Calculated properties

When Ag5Au3 in P2/m is calculated with MACE-MPA-0 (machine-learned potential) (remark: without LO-TO splitting), the highest-frequency Γ mode without LO–TO splitting is 141 cm⁻¹.